{"formula": "β-Si3N4", "sg": "P63/m", "case": "N on Si's site, charge 0, spin 1/2, about C1 symmetry, nucleus: N with 3 N at 1.41 to 1.44 Å, part of the defect and with the most spin", "xc": "r²SCAN on HSE06 geometries", "remark": "in a test radical the isotropic part was over 25% off the all-electron value", "isotropic ¹⁴N hyperfine coupling a [MHz]": 122, "axial ¹⁴N hyperfine coupling b (A∥ = a + 2b) [MHz]": 28.4}